Computed values

- O adsorbed on monolayer Pd on Ir(111): BEEF-vdW (Quantum ESPRESSO, free layers: 2, k points: 12, layers: 4) E_ads(O) at 1/4 ML -0.84 eV
- chemisorbed O on 1 ML Re/Ir(111) strained by +2%: r2SCAN (VASP, free layers: 3, k points: 16, layers: 7) E_ads(O) at 1/4 ML -3.65 eV, change in work function at a coverage of 1/4 monolayer -0.09 eV
- atomic oxygen on the Tc(0001) surface: the mean of r2SCAN and BEEF-vdW E_ads(O) at 1/4 ML -3.60 eV, differential O chemisorption energy (1/4 → 1/2 ML) -3.36 eV, oxygen adsorption energy for the coverage step from 1/2 to 1 ML -2.78 eV, change in work function at a coverage of 1/4 monolayer 0.33 eV, O–surface stretching frequency at 1/4 ML 506 1/cm, energy to exchange the top two layers with adsorbed oxygen 0.00 eV atom⁻¹
- chemisorbed O on 1 ML Al/Nb(110) strained by -3%: PET-MAD (a learned potential) E_ads(O) at 1/4 ML -5.50 eV, differential O chemisorption energy (1/4 → 1/2 ML) -5.44 eV, oxygen adsorption energy for the coverage step from 1/2 to 1 ML -6.09 eV, O–surface stretching frequency at 1/4 ML 353 1/cm